Simulation summary

LAK on r2SCAN geometries predicts that an O atom (bonded to 3 In; 2.88 Å from the defect) at interstitial H (charge -1; as H on metal; nearest metals In at 1.9 Å, In at 2.0 Å, Ga at 3.2 Å, Ga at 3.3 Å and In at 3.3 Å) in amorphous In-Ga-Zn oxide (In:Ga:Zn = 2:1:1) (remark: such values missed their lab check; a learned potential made the glass; usually not the lowest form at this charge) has a ¹⁷O quadrupole coupling C_Q (eQV_zz/h) of 3.84 MHz.

HSE06 on r2SCAN geometries gives a Zn atom (bonded to 4 O; 3.87 Å from the defect) at an O vacancy holding one H (charge +1; as H on metal; the missing O was bonded to 2 In and 2 Zn; nearest metals Zn at 1.8 Å, Zn at 2.3 Å, In at 2.5 Å, In at 2.6 Å and Zn at 2.8 Å) in a-InZnO (In:Zn = 1:3) (remark: such values missed their lab check; a learned potential made the glass) a ⁶⁷Zn NMR quadrupolar coupling parameter C_Q of 17.1 MHz.

scalar-relativistic Hartree-Fock predicts that the isolated neutral Sb–Te diatomic system (lowest electronic state found, spin-unrestricted) (remark: unlike r2SCAN's) has an excess of α over β electrons at an interatomic distance of 0.8 Å of 5.

HSE06 on r2SCAN+rVV10 geometries gives a freestanding Hf₀.₅Zr₀.₅O₂ membrane with (010) faces and 6 cation layers, derived from the monoclinic P21/c polymorph (Hf and Zr in alternate planes, with 2 H2O taken up on each face per 27 Å² cell) (remark: not checked against measurements; sensitive to the arrangement of H; the k-mesh can miss a band edge) a mean IE of the two faces of 6.82 eV, a mean of the top- and bottom-surface EAs of 1.33 eV and a computed band-gap energy (counting any surface states) of 5.5 eV.

transition-state theory on HSE06-D3(BJ)//r2SCAN+rVV10 predicts that the reaction O-H* + SiH(NMe2)3 → O-SiH(NMe2)2* + HNMe2 (SiH(NMe2)3 = tris(dimethylamino)silane) at a full inhibitor layer of (dimethylamino)trimethylsilane (bound by SiMe3(NMe2) + H* → SiC3H9* + C2H7N; 2.8 per nm²), less one molecule per cell, on a-SiO₂ (4.1 OH/nm²) (1.45 nm² cell, gas at 10 Pa) (remark: not checked against measurements; a higher saddle may lie on the way; an unconfirmed saddle; one patch of a glass that a learned potential made; the by-product is still bonded; the slab has a lower form; with estimated vibrations) has a log10 of the net turnover frequency in s⁻¹ at 150 °C, neglecting competing reactions of -7.5, a log10 of the net turnover frequency in s⁻¹ at 250 °C, neglecting competing reactions of -6.6 and a log10 of the net turnover frequency in s⁻¹ at 350 °C, neglecting competing reactions of -6.0.

r2SCAN+rVV10 gives one Sr atom on free-standing pristine hexagonal bilayer SiO2 (where it lands, in a periodic sheet of 84 atoms) a HOMO level, with the atom-side vacuum level as zero of -2.89 eV and a bottom empty electronic level, measured from the vacuum level on the side where the atom sits of -2.35 eV.

transition-state theory on RPBE//r2SCAN+rVV10 predicts that the ligand transfer F* + SiHCl(CH3)2 → Cl* + SiHF(CH3)2, which hands Cl to a top Hf atom (originally bonded to 6 F) on glassy HfF₄ (1.39 nm² cell) (remark: r2SCAN+rVV10 missed its lab check on barriers; one site of one small amorphous model) has a log10 of the rate per vacant site in s⁻¹ for barrier crossing from the gas phase, 1 Torr and 150 °C of -9.7, a log10 of the rate per vacant site in s⁻¹ for barrier crossing from the gas phase, 1 Torr and 250 °C of -7.9 and a log10 of the rate per vacant site in s⁻¹ for barrier crossing from the gas phase, 1 Torr and 350 °C of -6.5.

scalar-relativistic r2SCAN predicts that the isolated neutral N–P diatomic system (lowest electronic state found) has an energy of the highest occupied orbital at an internuclear distance of 0.8 Å of -3.26 eV, an energy of the highest occupied orbital at an internuclear distance of 0.9 Å of -4.93 eV, an energy of the highest occupied orbital at an internuclear distance of 1 Å of -6.15 eV, an energy of the highest occupied orbital at an internuclear distance of 1.1 Å of -6.90 eV, an energy of the highest occupied orbital at an internuclear distance of 1.2 Å of -7.39 eV and an energy of the highest occupied orbital at an internuclear distance of 1.3 Å of -7.72 eV.